{"compound": "VMnLiO4", "space_group": "P4_122", "system": "temperature: 300, grain: 50, mass of: Li, mass: 1.0", "method": "Boltzmann equation in the hybrid HSE06, with Li's mass set to 1", "mean frequency-normalised phonon broadening at 300 K from HSE06 Boltzmann transport with one element's atomic mass artificially changed [%]": 5.15, "relative coherence contribution to the lattice thermal conductivity at 300 K (BTE, HSE06, mass of one element modified) [%]": 21.59, "HSE06-BTE ratio of four-phonon to total scattering for heat-conducting modes at T = 300 K, with the mass of one atomic species altered [%]": 11.4, "Λ_50% of κ_L accumulation (300 K, BTE, HSE06, one element's mass changed) [nm]": 23.8}